formula, method, result
H3CO–Si–O–Si(CH2)–OH surface dimer under +1.5% strain, "Quantum ESPRESSO (PBE, equivalent core)", O 1s XPS peak shift 0.20 eV; left-atom Si 2p BE shift 1.79 eV; Si 2p chemical shift for the right-hand atom 1.73 eV
H3CO–Si(O)(O)–Si–PH2 surface dimer under +0.5% strain, "VASP (PBE, half hole)", O 1s XPS peak shift 0.34 eV; left-atom Si 2p BE shift 2.68 eV
ClSi–O–SiCl dimer structure (ε = −1%), r²SCAN ΔSCF with a full core hole, O 1s XPS peak shift -0.94 eV; left-atom Si 2p BE shift 1.59 eV
oxygen-bridged dimer H2N–Si(O)–O–Si–H on a surface strained by +0.5%, "VASP (PBE, half hole)", O 1s XPS peak shift -0.77 eV; left-atom Si 2p BE shift 1.82 eV; Si 2p chemical shift for the right-hand atom 1.17 eV
H–Si–CH2–Si(O)–OCH3 dimer under −1% strain, "VASP (PBE, half hole)", O 1s XPS peak shift 0.33 eV; left-atom Si 2p BE shift 0.55 eV
HO–Si–O–Si–OH dimer under −1% strain, "VASP (PBE, half hole)", O 1s XPS peak shift 0.86 eV
H2N–Si–S–Si(O)–OH surface dimer under +1% strain, "Quantum ESPRESSO (PBE, equivalent core)", O 1s XPS peak shift 0.36 eV; left-atom Si 2p BE shift 1.05 eV; Si 2p chemical shift for the right-hand atom 1.94 eV
oxygen-bridged dimer F-Si(CH2)-O-Si-OCH3 strained by +2%, "VASP (PBE, initial state)", O 1s XPS peak shift -0.23 eV; left-atom Si 2p BE shift 0.75 eV; Si 2p chemical shift for the right-hand atom 0.82 eV